Calculated properties

crystal	symmetry	system	method	result	measured
AgAl<sub>5</sub>	Pmmm, orthorhombic	-	r2SCAN	a-axis lattice constant 2.834 angstrom; b-axis length 4.029 angstrom; c-axis lattice parameter 8.522 angstrom; mass per unit volume 4.143 g/cm3; mean NN distance 2.805 angstrom	-
IrPtSn<sub>4</sub>	P4/mmm, tetragonal	+1.6% (001) biaxial strain	r2SCAN	a-axis lattice constant 4.610 angstrom; c-axis lattice parameter 6.306 angstrom; mass per unit volume 10.68 g/cm3; mean NN distance 2.783 angstrom; shortest Ir nearest-neighbour distance 2.778 angstrom; first-shell Ir bond distance (max.) 2.778 angstrom	-
ordered Si<sub>0.5</sub>Sn<sub>0.5</sub>	P-6m2, hexagonal	P = 3 GPa	r2SCAN	a-axis lattice constant 4.171 angstrom; c-axis lattice parameter 6.898 angstrom; mass per unit volume 4.691 g/cm3; mean NN distance 2.453 angstrom; shortest Sn nearest-neighbour distance 2.565 angstrom; first-shell Sn bond distance (max.) 2.792 angstrom	-
CuAu-ordered CuAlSe2	P-4m2	-	r2SCAN+rVV10	a-axis lattice constant 3.868 angstrom; c-axis lattice parameter 5.690 angstrom; mass per unit volume 4.846 g/cm3; mean NN distance 2.458 angstrom	CuAlSe2 (chalcopyrite, I-42d): density = 4.7 g/cm³